Computed values

Nb2V5O10 (space group P-1) by r2SCAN -> energy lowering from the trial's own spin structure to the most stable one found, whether collinear or non-collinear 0.0 meV per magnetic atom, non-collinear energy gain ΔE at fixed cell and atomic positions 0.0 meV per magnetic atom, noncollinear stabilization energy relative to the most stable collinear configuration 0.0 meV per magnetic atom, E(lowest coplanar or collinear) − E(noncoplanar) 0.0 meV per magnetic atom, energy gain of the most stable spin configuration, collinear or otherwise, over ferromagnetic alignment 253 meV per magnetic atom, magnetisation with non-collinear order allowed 0.00 T
Cu2OsTaO6 (space group R-3) by r²SCAN+U -> energy lowering from the trial's own spin structure to the most stable one found, whether collinear or non-collinear 0.0 meV per magnetic atom, non-collinear energy gain ΔE at fixed cell and atomic positions 0.0 meV per magnetic atom, noncollinear stabilization energy relative to the most stable collinear configuration 0.0 meV per magnetic atom, E(lowest coplanar or collinear) − E(noncoplanar) 0.0 meV per magnetic atom, energy gain of the most stable spin configuration, collinear or otherwise, over ferromagnetic alignment 104 meV per magnetic atom, magnetisation with non-collinear order allowed 0.00 T